Formula; Theory; Remark; Result
CrO2⁻ formation through loss of neutral OH in DEA to gaseous CrO2(OH); ωB97M-V//ωB97X-D3(BJ); "not checked against measurements; unsure, as CCSD(T) disagrees; the double hybrid and the other functionals disagree"; thermodynamic threshold energy at 0 K 1.35 eV
AlCl2 adsorbed on Al/Ni-terminated NiAl(110); rev-vdW-DF2; -; "net QTAIM charge on the adsorbate 0.25 e; ΔWF on adsorption, 0.94 nm² per adsorbate 0.45 eV; highest-frequency harmonic mode of the adsorbate 516 1/cm"